tetragonal CuZr2Sb3 (space group P-4m2) by GGA-PBEsol (remark: without LO-TO splitting) -> ω_max(Γ) 210 cm-1